Computed values

Ti3WC4 (titanium tungsten carbide) (space group R-3m), (01-18) facet
functional: the study of adsorption in BEEF-vdW (on RPBE's structures)
standard deviation of the hydrogen adsorption energy over the BEEF-vdW ensemble: 0.12 eV
σ(E_ads) of OH from the BEEF-vdW ensemble: 0.33 eV
BEEF-vdW ensemble uncertainty in the adsorption energy difference between H and OH: 0.40 eV

HfNi2Si3 (hafnium nickel silicide) (space group I4/mmm), (114) facet
functional: the study of adsorption in BEEF-vdW (on RPBE's structures)
standard deviation of the hydrogen adsorption energy over the BEEF-vdW ensemble: 0.06 eV

Sr-Ni-Zn compound Sr3NiZn2 (space group Pnma), (101) facet
functional: the study of adsorption in BEEF-vdW (on RPBE's structures)
standard deviation of the hydrogen adsorption energy over the BEEF-vdW ensemble: 0.17 eV
standard deviation of the sulfur adsorption energy over the BEEF-vdW ensemble: 0.31 eV
BEEF-vdW ensemble uncertainty in the adsorption energy difference between H and S: 0.19 eV

Ni7PtSi8 (space group P-1), (-111) surface
functional: the study of adsorption in BEEF-vdW (on RPBE's structures)
standard deviation of the hydrogen adsorption energy over the BEEF-vdW ensemble: 0.09 eV
standard deviation of the sulfur adsorption energy over the BEEF-vdW ensemble: 0.13 eV
BEEF-vdW ensemble uncertainty in the adsorption energy difference between H and S: 0.16 eV

TmZnAlGe2 (thulium zinc aluminum germanide) (space group P3m1), (10-11) facet, slab: large
functional: the study of adsorption in BEEF-vdW (on RPBE's structures)
standard deviation of the hydrogen adsorption energy over the BEEF-vdW ensemble: 0.22 eV
σ(E_ads) of CO from the BEEF-vdW ensemble: 0.14 eV
BEEF-vdW ensemble uncertainty in the adsorption energy difference between H and CO: 0.16 eV

BaNi2Ge2 (space group I4/mmm), (001) surface
functional: the study of adsorption in BEEF-vdW (on RPBE's structures)
standard deviation of the hydrogen adsorption energy over the BEEF-vdW ensemble: 0.07 eV
standard deviation of the sulfur adsorption energy over the BEEF-vdW ensemble: 0.15 eV
BEEF-vdW ensemble uncertainty in the adsorption energy difference between H and S: 0.15 eV

Ni15O16 (nickel oxide) (space group R-3m), (10-14) facet
functional: the study of adsorption in BEEF-vdW (on RPBE's structures)
standard deviation of the hydrogen adsorption energy over the BEEF-vdW ensemble: 0.22 eV
standard deviation of the oxygen adsorption energy over the BEEF-vdW ensemble: 0.24 eV
BEEF-vdW ensemble uncertainty in the adsorption energy difference between H and O: 0.43 eV

Hf3CSb (space group Cmcm), (010) surface
functional: the study of adsorption in BEEF-vdW (on RPBE's structures)
standard deviation of the hydrogen adsorption energy over the BEEF-vdW ensemble: 0.10 eV